- methyl-functionalized amorphous SiO2 (model of SiOCH) with 2.8 Si-CH3/nm² and 1.4 OH/nm², bis(ethylcyclopentadienyl)ruthenium adsorbed on a full inhibitor layer of butyltrihydroxysilane (bound by Si(nBu)(OH)3 → SiC4H11O3* + H*; 2.8 per nm²), less one molecule per cell,, supercell area of 1.45 nm²: transition-state theory on r2SCAN+rVV10 (remark: not checked against measurements; one patch of a glass that a learned potential made; the slab may have a lower form; with estimated vibrations) Arrhenius activation energy of molecular desorption (250 °C) 0.79 eV, log10 of the prefactor of molecular desorption in s⁻¹ (250 °C) 18.2, log10 of the rate constant of molecular desorption in s⁻¹ (150 °C) 8.8, log10 of the rate constant of molecular desorption in s⁻¹ (250 °C) 10.7, log10 of the rate constant of molecular desorption in s⁻¹ (350 °C) 11.9
- monoclinic IGZO (space group P2/m), gallium–oxygen divacancy (V(Ga)–V(O)), Ga and Zn ordered in rows, charge -1, on the O site with 2 Ga at 1.88 to 2.15 Å and 2 Zn at 1.97 Å, atom: Zn with 4 O at 1.92 to 2.12 Å, 2.2 Å from the defect: r2SCAN ΔSCF (remark: such values missed their lab check, which had only other elements) core-level Zn 2p binding-energy shift (relative to the perfect crystal) 0.68 eV, initial-state part of the Zn 2p shift (relative to the perfect crystal) 0.82 eV, final-state (screening) part of the Zn 2p shift (relative to the perfect crystal) -0.14 eV